DFT results

## (V + N)-doped rutile TiO2 (8-f.u. cell, 2 Ti replaced with V, 2 O replaced with N), most stable configuration found, cell and ions fully relaxed, P1 symmetry, ideal rutile axes (a ≤ b)
PBEsol on r2SCAN+rVV10 geometries results
remark: not checked against measurements
mean Born effective charge of V along a: 5.57 e
mean Born effective charge of V along b: 5.46 e
mean Born effective charge of V along c: 6.24 e
mean Born effective charge of Ti along a: 6.09 e
mean Born effective charge of Ti along b: 6.01 e
mean Born effective charge of Ti along c: 7.14 e